Simulation summary

Q: What does HSE06+SOC give for the In$_{x}$Ga$_{1-x}$As (x = 0.4375)/Al$_{0.5}$Ga$_{0.5}$As$_{0.75}$Sb$_{0.25}$ heterojunction on a (001) GaAs substrate?
A: The barrier height for electrons going from In$_{0.4375}$Ga$_{0.5625}$As to Al$_{0.5}$Ga$_{0.5}$As$_{0.75}$Sb$_{0.25}$ is 0.652 eV, the barrier height for holes going from In$_{0.4375}$Ga$_{0.5625}$As to Al$_{0.5}$Ga$_{0.5}$As$_{0.75}$Sb$_{0.25}$ is 0.00750 eV, the computed energy gap of In$_{0.4375}$Ga$_{0.5625}$As is 0.784 eV and the computed energy gap of Al$_{0.5}$Ga$_{0.5}$As$_{0.75}$Sb$_{0.25}$ is 1.44 eV.

Q: What does HSE06+SOC give for the InAs/In$_{x}$Al$_{1-x}$Sb (x = 0.25) heterojunction on a (001) InAs substrate?
A: The barrier height for electrons going from InAs to In$_{0.25}$Al$_{0.75}$Sb is 1.35 eV, the barrier height for holes going from InAs to In$_{0.25}$Al$_{0.75}$Sb is -0.426 eV, the computed energy gap of InAs is 0.300 eV and the computed energy gap of In$_{0.25}$Al$_{0.75}$Sb is 1.23 eV.

Task: estimate the HSE06+SOC result for In0.6875Ga0.3125As0.8125P0.1875/In0.3125Al0.6875As on InP(001).
Answer: barrier height for electrons going from In$_{0.6875}$Ga$_{0.3125}$As$_{0.8125}$P$_{0.1875}$ to In$_{0.3125}$Al$_{0.6875}$As 0.808 eV, barrier height for holes going from In$_{0.6875}$Ga$_{0.3125}$As$_{0.8125}$P$_{0.1875}$ to In$_{0.3125}$Al$_{0.6875}$As 0.240 eV, computed energy gap of In$_{0.6875}$Ga$_{0.3125}$As$_{0.8125}$P$_{0.1875}$ 0.660 eV and computed energy gap of In$_{0.3125}$Al$_{0.6875}$As 1.71 eV

Q: What does HSE06+SOC give for the Ge/Si heterojunction on a (110) Si$_{0.5}$Ge$_{0.5}$ substrate?
A: The barrier height for electrons going from Ge to Si is -0.392 eV, the barrier height for holes going from Ge to Si is 0.819 eV, the computed energy gap of Ge is 0.548 eV and the computed energy gap of Si is 0.975 eV.
Experiment gives the interface of Si with Ge a conduction band offset of 0.05 eV (in size, (001) face, Ge deposited by CVD on (001) Si, probably not pseudomorphic, reverse-bias capacitance) and a valence band offset of 0.81 eV (Ge's edge is the higher, (001) face, pseudomorphic, Ge strained to cubic Si, in situ XPS).

Task: estimate the HSE06+SOC result for GaAs0.6875Sb0.3125/Al0.1875Ga0.8125As0.625Sb0.375 on AlAs0.875Sb0.125(001).
Answer: barrier height for electrons going from GaAs$_{0.6875}$Sb$_{0.3125}$ to Al$_{0.1875}$Ga$_{0.8125}$As$_{0.625}$Sb$_{0.375}$ 0.186 eV, barrier height for holes going from GaAs$_{0.6875}$Sb$_{0.3125}$ to Al$_{0.1875}$Ga$_{0.8125}$As$_{0.625}$Sb$_{0.375}$ 0.00967 eV, computed energy gap of GaAs$_{0.6875}$Sb$_{0.3125}$ 0.862 eV and computed energy gap of Al$_{0.1875}$Ga$_{0.8125}$As$_{0.625}$Sb$_{0.375}$ 1.06 eV

Q: What does HSE06+SOC give for the In$_{0.125}$Ga$_{0.875}$As$_{0.125}$Sb$_{0.875}$/In$_{0.125}$Al$_{0.4375}$Ga$_{0.4375}$Sb heterojunction on a (001) GaSb substrate?
A: The barrier height for electrons going from In$_{0.125}$Ga$_{0.875}$As$_{0.125}$Sb$_{0.875}$ to In$_{0.125}$Al$_{0.4375}$Ga$_{0.4375}$Sb is 0.564 eV, the barrier height for holes going from In$_{0.125}$Ga$_{0.875}$As$_{0.125}$Sb$_{0.875}$ to In$_{0.125}$Al$_{0.4375}$Ga$_{0.4375}$Sb is 0.112 eV, the computed energy gap of In$_{0.125}$Ga$_{0.875}$As$_{0.125}$Sb$_{0.875}$ is 0.404 eV and the computed energy gap of In$_{0.125}$Al$_{0.4375}$Ga$_{0.4375}$Sb is 1.08 eV.

Q: What does HSE06+SOC give for the Ge/Al$_{0.8125}$Ga$_{0.1875}$As$_{0.8125}$Sb$_{0.1875}$ heterojunction on a (110) GaAs substrate (remark: this method failed a lab check: barrier for electrons)?
A: The barrier height for electrons going from Ge to Al$_{0.8125}$Ga$_{0.1875}$As$_{0.8125}$Sb$_{0.1875}$ is 0.0183 eV.

Task: estimate the HSE06+SOC result for the Al$_{x}$Ga$_{1-x}$N (x = 0.625)/AlN heterojunction on a (10$\bar{1}$0) Al$_{0.625}$Ga$_{0.375}$N substrate.
Answer: barrier height for electrons going from Al$_{0.625}$Ga$_{0.375}$N to AlN 0.536 eV, computed energy gap of Al$_{0.625}$Ga$_{0.375}$N 4.62 eV and computed energy gap of AlN 5.53 eV

Task: estimate the HSE06+SOC result for the GaAs$_{1-x}$Sb$_{x}$ (x = 0.875)/AlAs heterojunction on a (001) In$_{0.425}$Ga$_{0.575}$As substrate.
Answer: barrier height for electrons going from GaAs$_{0.125}$Sb$_{0.875}$ to AlAs -0.256 eV, barrier height for holes going from GaAs$_{0.125}$Sb$_{0.875}$ to AlAs 1.30 eV, computed energy gap of GaAs$_{0.125}$Sb$_{0.875}$ 0.674 eV and computed energy gap of AlAs 1.72 eV

Q: What does HSE06+SOC give for the Ge/GaAs$_{1-x}$P$_{x}$ (x = 0.3125) heterojunction on a (110) GaAs substrate (remark: this method failed a lab check: barrier for electrons)?
A: The barrier height for electrons going from Ge to GaAs$_{0.6875}$P$_{0.3125}$ is 0.121 eV.

Q: What does HSE06+SOC give for InP/Hg0.1875Zn0.8125Se0.6875Te0.3125 on InP(110) (remark: this method failed a lab check: barrier for electrons)?
A: The barrier height for electrons going from InP to Hg$_{0.1875}$Zn$_{0.8125}$Se$_{0.6875}$Te$_{0.3125}$ is 0.0632 eV.

Q: What does HSE06+SOC give for the In$_{0.5625}$Al$_{0.0625}$Ga$_{0.375}$As/In$_{0.125}$Al$_{0.3125}$Ga$_{0.5625}$As$_{0.1875}$Sb$_{0.8125}$ heterojunction on a (001) InP substrate?
A: The barrier height for electrons going from In$_{0.5625}$Al$_{0.0625}$Ga$_{0.375}$As to In$_{0.125}$Al$_{0.3125}$Ga$_{0.5625}$As$_{0.1875}$Sb$_{0.8125}$ is 0.908 eV, the barrier height for holes going from In$_{0.5625}$Al$_{0.0625}$Ga$_{0.375}$As to In$_{0.125}$Al$_{0.3125}$Ga$_{0.5625}$As$_{0.1875}$Sb$_{0.8125}$ is -0.657 eV, the computed energy gap of In$_{0.5625}$Al$_{0.0625}$Ga$_{0.375}$As is 0.691 eV and the computed energy gap of In$_{0.125}$Al$_{0.3125}$Ga$_{0.5625}$As$_{0.1875}$Sb$_{0.8125}$ is 0.943 eV.

Task: estimate the HSE06+SOC result for the In$_{0.375}$Ga$_{0.625}$As$_{0.125}$Sb$_{0.875}$/In$_{0.25}$Al$_{0.75}$As$_{0.3125}$Sb$_{0.6875}$ heterojunction on a (001) GaSb substrate.
Answer: barrier height for electrons going from In$_{0.375}$Ga$_{0.625}$As$_{0.125}$Sb$_{0.875}$ to In$_{0.25}$Al$_{0.75}$As$_{0.3125}$Sb$_{0.6875}$ 0.623 eV, barrier height for holes going from In$_{0.375}$Ga$_{0.625}$As$_{0.125}$Sb$_{0.875}$ to In$_{0.25}$Al$_{0.75}$As$_{0.3125}$Sb$_{0.6875}$ 0.495 eV, computed energy gap of In$_{0.375}$Ga$_{0.625}$As$_{0.125}$Sb$_{0.875}$ 0.300 eV and computed energy gap of In$_{0.25}$Al$_{0.75}$As$_{0.3125}$Sb$_{0.6875}$ 1.42 eV

Q: What does HSE06+SOC give for the In$_{x}$Al$_{1-x}$As (x = 0.875)/In$_{x}$Al$_{1-x}$Sb (x = 0.25) heterojunction on a (001) In$_{0.875}$Al$_{0.125}$As substrate?
A: The barrier height for electrons going from In$_{0.875}$Al$_{0.125}$As to In$_{0.25}$Al$_{0.75}$Sb is 1.12 eV, the barrier height for holes going from In$_{0.875}$Al$_{0.125}$As to In$_{0.25}$Al$_{0.75}$Sb is -0.538 eV, the computed energy gap of In$_{0.875}$Al$_{0.125}$As is 0.567 eV and the computed energy gap of In$_{0.25}$Al$_{0.75}$Sb is 1.14 eV.

Q: What does HSE06+SOC give for the In$_{x}$Ga$_{1-x}$As (x = 0.375)/In$_{0.8125}$Al$_{0.125}$Ga$_{0.0625}$As$_{0.0625}$P$_{0.9375}$ heterojunction on a (001) In$_{0.375}$Ga$_{0.625}$As substrate?
A: The barrier height for electrons going from In$_{0.375}$Ga$_{0.625}$As to In$_{0.8125}$Al$_{0.125}$Ga$_{0.0625}$As$_{0.0625}$P$_{0.9375}$ is 0.407 eV, the barrier height for holes going from In$_{0.375}$Ga$_{0.625}$As to In$_{0.8125}$Al$_{0.125}$Ga$_{0.0625}$As$_{0.0625}$P$_{0.9375}$ is 0.475 eV, the computed energy gap of In$_{0.375}$Ga$_{0.625}$As is 0.743 eV and the computed energy gap of In$_{0.8125}$Al$_{0.125}$Ga$_{0.0625}$As$_{0.0625}$P$_{0.9375}$ is 1.62 eV.

Task: estimate the HSE06+SOC result for the Ge$_{1-x}$Sn$_{x}$ (x = 0.125)/Si$_{1-x}$Sn$_{x}$ (x = 0.125) heterojunction on a (110) Si$_{0.25}$Ge$_{0.75}$ substrate.
Answer: barrier height for electrons going from Ge$_{0.875}$Sn$_{0.125}$ to Si$_{0.875}$Sn$_{0.125}$ -0.0700 eV, barrier height for holes going from Ge$_{0.875}$Sn$_{0.125}$ to Si$_{0.875}$Sn$_{0.125}$ 0.772 eV, computed energy gap of Ge$_{0.875}$Sn$_{0.125}$ 0.142 eV and computed energy gap of Si$_{0.875}$Sn$_{0.125}$ 0.845 eV